Simulation summary

## rubidium rhenium hydride (Rb$_{2}$ReH$_{9}$) (space group P-62m, hexagonal)
r²SCAN results
average QTAIM charge of Rb: 0.85 e
average QTAIM charge of Re: 1.24 e
average QTAIM charge of H: -0.33 e

## Y2ZnGa3 (space group P3m1)
r²SCAN results
average QTAIM charge of Y: 1.59 e
average QTAIM charge of Zn: -0.61 e
average QTAIM charge of Ga: -0.85 e

## Pd2Te (space group I4/mmm)
r²SCAN results
average QTAIM charge of Pd: -0.11 e
average QTAIM charge of Te: 0.22 e

## Ba-Mg-Ru-Ga compound BaMg$_{2}$RuGa (space group P4/mmm, tetragonal)
r²SCAN results
average QTAIM charge of Ba: 1.13 e
average QTAIM charge of Mg: 1.21 e
average QTAIM charge of Ru: -3.22 e
average QTAIM charge of Ga: -0.33 e

## PdPtCu14 (space group Amm2)
r²SCAN results
average QTAIM charge of Pd: -0.31 e
average QTAIM charge of Pt: -0.66 e
average QTAIM charge of Cu: 0.07 e

## cesium silver indium fluoride (Cs$_{3}$Ag$_{2}$InF$_{9}$) (space group P-3m1, trigonal)
r²SCAN results
average QTAIM charge of Cs: 0.92 e
average QTAIM charge of Ag: 1.03 e
average QTAIM charge of In: 2.16 e
average QTAIM charge of F: -0.78 e

## nickel aluminum carbide (Ni$_{12}$Al$_{4}$C) (space group P4/mmm, tetragonal)
r²SCAN results
average QTAIM charge of Ni: -0.56 e
average QTAIM charge of Al: 1.92 e
average QTAIM charge of C: -1.00 e

## K3Ag2PbCl9 (space group P-3m1)
r2SCAN+rVV10 results
average QTAIM charge of K: 0.91 e
average QTAIM charge of Ag: 0.78 e
average QTAIM charge of Pb: 1.45 e
average QTAIM charge of Cl: -0.64 e